Simulation summary

Compound & System & Method & Remark & Result \\
\hline
the reaction Ru(CH3)Cp(CO)2* → Ru(CH2)Cp(CO)2* + H* on Ru(0001) precovered with 10.1 H per nm² & 1.59 nm² cell & harmonic transition-state theory on RPBE//rev-vdW-DF2 & the search may have missed a lower arrangement of the layer; may be too fast, as any rise to the separated fragments isn't counted & log10(k$_{f}$/s⁻¹) at 200 °C 7.9; log10(k$_{f}$/s⁻¹) at 300 °C 8.8; log10(k$_{f}$/s⁻¹) at 400 °C 9.4; log10 of the reactive sticking coefficient at 300 °C, neglecting site blocking by the layer -10.7 \\
reaction IrCp(CO)2* → Ir(cyclo[CCHCHCHCH])(CO)2* + H* on Ir(211) precovered with 1.6 (Cp) per nm² & 1.82 nm² of surface per periodic cell & harmonic transition-state theory on r²SCAN+rVV10//rev-vdW-DF2 & the same calculation in rev-vdW-DF2 missed its lab check on clean surfaces' barriers; may be too fast, as any rise to the separated fragments isn't counted & log10(k$_{f}$/s⁻¹) at 200 °C 9.1; log10(k$_{f}$/s⁻¹) at 300 °C 9.8; log10(k$_{f}$/s⁻¹) at 400 °C 10.3; log10 of the reactive sticking coefficient at 300 °C, neglecting site blocking by the layer 0.0 \\
the reaction Pt(CH3)2(cod)* → Pt(CH3)2* + cod* on Pt(111) & cod: 1,5-cyclooctadiene & harmonic transition-state theory on rev-vdW-DF2 & this method missed its lab check on barriers; it probably has a faster way to split; no saddle, and the path may rise further & log10(k$_{f}$/s⁻¹) at 200 °C 10.9; log10(k$_{f}$/s⁻¹) at 300 °C 11.5; log10(k$_{f}$/s⁻¹) at 400 °C 12.0; log10 of the reverse rate constant in s⁻¹ at 300 °C, per site at unit coverages 5.1; log10 of the reactive sticking coefficient at 300 °C 0.0 \\
reaction Rh(MeCp)(chd)* → Rh(MeCp)* + chd* on Rh(111) precovered with 7.6 CO per nm² & 1.57 nm² cell, chd: 1,3-cyclohexadiene & harmonic transition-state theory on RPBE//rev-vdW-DF2 & the barrier may be too high, as the path starts above the reactants' lowest state; may be too fast, as any rise to the separated fragments isn't counted; the reactant is unbound in this method, so this means little & log10(k$_{f}$/s⁻¹) at 200 °C -3.6; log10(k$_{f}$/s⁻¹) at 300 °C -0.8; log10(k$_{f}$/s⁻¹) at 400 °C 1.1 \\